DFT results

crystal	symmetry	case	theory	remark	E_vac − E_CBM [eV]	experiment
Sn2SSe3	P21/m, monoclinic	ultrathin sheet, 2 layers	rev-vdW-DF2	-	5.50	-
Li4NCl	R-3m, rhombohedral	(11-20) facet, 5.4 Å film	r2SCAN meta-GGA	-	1.34	-
In8Te4Se3S	-	ultrathin sheet	r2SCAN meta-GGA	doubtful	3.97	-
monoclinic lanthanum tantalate	-	(001) facet, 11.4 Å film	DFT (PBEsol)	-	1.76	-
wurtzite magnesium telluride	-	(10-10) facet, 4.0 Å film	HSE06@PBE	-	2.65	-
YNbO4	P2/c	(001) surface, 8.0 Å film	DFT-LDA	-	3.90	-
SiGe2N4	P21/m, monoclinic	(010) facet, 4.5 Å film	DFT (PBEsol)	-	5.45	-
rock-salt magnesium sulfide	-	(001) facet, 13.1 Å film	HSE06@PBE	-	2.42	-
LaYO3	-	(010) film, about 8 Å thick (on the ordered crystal's own axes), with Lu for the outermost La	r2SCAN meta-GGA	-	1.68	-
marcasite-type osmium diphosphide	-	(010) facet, 5.9 Å film	DFT (PBE)	-	4.89	-
rock-salt lead(II) sulfide	-	(001) facet, 15.0 Å film	r2SCAN meta-GGA	-	3.35	PbS (Fm-3m): electron affinity 4.6 eV (300 K)
Al2NP	P3m1, trigonal	(11-20) facet, 5.2 Å film	vdW-DF-C09	-	3.85	-
Ge2STe	Cm, monoclinic	(010) facet, 6.0 Å film	HSE06@PBE	-	4.04	-
alpha-lithium aluminum oxide	R-3m, rhombohedral	(11-20) facet, 11.2 Å film	PBE+D3(BJ)	-	2.15	-
Bi3SbTe6	Cm, monoclinic	ultrathin sheet, 3 layers	PBE+D4	doubtful	4.48	-
Ga3PAs2	Imm2, orthorhombic	(100) facet, 5.9 Å film	HSE06@PBE	-	4.65	-